Simulation summary

According to r2SCAN, monoclinic YbMgHf2S6 in C2/m, No. 12 has a bulk elastic modulus of 49 GPa.
At the r²SCAN+rVV10 level, the (0001) surface of MoB6O12 in R-3 shows an ionisation potential from a semi-local functional of 7.94 eV and an E_vac − E_CBM (semilocal DFT) of 5.09 eV.
At the r²SCAN+rVV10 level, trigonal TlBi4S7 in P-3m1, No. 164 shows a ρ_calc of 6.79 g/cm³, a formation energy with respect to competing phases of 72 meV atom⁻¹, a cohesive energy Ec of 3.22 eV atom⁻¹ and an electronic DOS g(EF) of 0.51 per eV per atom.
According to r2SCAN, rhombohedral YCo in R-3m, No. 166 has a ΔHf of -0.12 eV atom⁻¹.
At the r2SCAN level, a (100) slab of orthorhombic MnNiRh2Ga2 in Immm, No. 71 shows a specific surface energy of 1.62 J/m².
According to r2SCAN, trigonal CaMn2P2 in P-3m1, No. 164 has a bulk elastic modulus of 65 GPa.
At the r2SCAN level, Ca3Tm2Ge3O12 garnet shows a ρ_calc of 5.59 g/cm³ and a formation energy with respect to competing phases of -32 meV atom⁻¹.
At the the study of doping limits (r²SCAN+rVV10, against HSE06's band edges) level, monoclinic CdZn2Sn3N6 in Pc, No. 7 shows an n-type doping limit below the conduction band minimum of -1.48 eV and a p-type pinning energy relative to the VBM of 1.44 eV.